Calculated properties

ωB97X-D3(BJ) run on gaseous RuO(OH)⁺, singlet, cation of: hydroxooxoruthenium finished: shortest distance from the central ruthenium atom to a ligand oxygen atom = 1.569 Å, longest center-to-ligand Ru–O distance = 1.778 Å, O–Ru–O angle = 165 deg
HSE06 on r²SCAN geometries run on amorphous In-Ga-Zn-O (In:Ga:Zn = 2:2:1), O atom (bonded to 1 In and 2 Ga; 2.94 Å from the defect) at interstitial H (charge -1; as H on metal; nearest metals In at 1.8 Å, Ga at 2.7 Å, In at 2.9 Å, Ga at 3.3 Å and Ga at 3.7 Å) (remark: such values missed their lab check; a learned potential made the glass; usually not the lowest form at this charge; includes a lasting rearrangement of the glass) finished: C_Q(¹⁷O) = 5.83 MHz
CCSD(T)//ωB97X-D3(BJ) run on the gas-phase ion-pair formation e⁻ + Pb(OH)2 → Pb(OH)⁺ + OH⁻ + e⁻ (remark: not checked against measurements) finished: 0 K thermochemical threshold energy = 8.64 eV
transition-state theory with Eckart tunneling on ωB97M-V//ωB97X-D3(BJ) run on the gas-phase ligand exchange GeCl4 + SiH2Cl2 → GeHCl3 + SiHCl3 (remark: not checked against measurements) finished: log10 of the reaction efficiency k/k_coll at 100 °C in the high-pressure limit = -29.1, log10 of the reaction efficiency k/k_coll at 200 °C in the high-pressure limit = -24.1, log10 of the reaction efficiency k/k_coll at 300 °C in the high-pressure limit = -20.9, log10 of the reaction efficiency k/k_coll at 400 °C in the high-pressure limit = -18.6
ωB97M(2) with measured sublimation enthalpies run on reaction 1/3 Ru3(CO)12(g) + 4 N2O(g) → Ru(s) + 4 CO2(g) + 4 N2(g) (remark: the same calculation in ωB97M-V missed its lab check) finished: ΔH(298 K) of reaction = -12.68 eV
rev-vdW-DF2 run on MoO2Cl2 on Si-terminated tetragonal MoSi2(112) with 8.1 preadsorbed Cl atoms per nm², 1.24 nm² cell (remark: the surface itself rearranges; the layer rearranges into a higher form than its reference, and a lower one may exist; it may split as it lands; the layer has a lower arrangement that the search missed; may include a further rebuilding of the surface) finished: closest Mo(ads)–Si(surf) contact = 2.52 Å, d_min(Mo_ads-Mo_surf) = 3.06 Å, closest Cl(ads)–Si(surf) contact = 2.19 Å, closest O(ads)–Si(surf) contact = 1.69 Å, closest O(ads)–Mo(surf) contact = 2.11 Å, length of the longest Mo-Cl bond within the adsorbed species = 2.61 Å
rev-vdW-DF2 run on CH3NCH2 on the mixed nitrogen/titanium-terminated TiN (100) surface (remark: this method missed its lab check) finished: E_ads (negative if bound) = -1.04 eV, formation energy taking CH4(g), NH3(g) and H2(g) as reference states = 2.06 eV
optB88-vdW//rev-vdW-DF2 run on the reaction HCOOH* → HCOO* + H* on Mo(110) precovered with 5.3 Cl per nm², 1.12 nm² cell (remark: not checked against measurements; the layer rearranges into a higher form than its reference, and a lower one may exist) finished: reaction energy with each species adsorbed separately = -1.29 eV